DFT results

When the (001) surface of TeSeO4 (P21) is calculated with r2SCAN+rVV10, the ionization potential is 8.28 eV.
We ran DFT-r2SCAN on the (11-20) surface of LN-type zinc tin trioxide and found that its ionization potential is 7.20 eV.